Simulation summary

orthorhombic Pt$_{3}$Zn$_{3}$Sn$_{2}$ [No. 25]
functional: r2SCAN
volume: 16.7 Å³/atom

cubic TaRu$_{2}$Ag [No. 225]
functional: PBEsol
lowest optical phonon at the zone centre (negative if imaginary): 131.5 cm⁻¹

Bi2S2Se [P-3m1]
functional: PET-OMat-S+D3(BJ) (machine-learned potential)
remark: without LO-TO splitting
highest zone-center phonon frequency: 221 cm-1

hexagonal KAs$_{4}$O$_{6}$Br [No. 191]
functional: HSE06@PBE
theoretical band gap: 3.97 eV